First-principles data

compound  case  functional  remark  segregation energy from a substitutional site in bulk TiSi2 (negative if bound) (most stable site) [eV]
Si-site Sn at the (131) twin boundary in the C54 phase of TiSi$_2$  1 solute atom per 0.73 nm², axes chosen with a < b < c  PBEsol  not checked against measurements  -0.15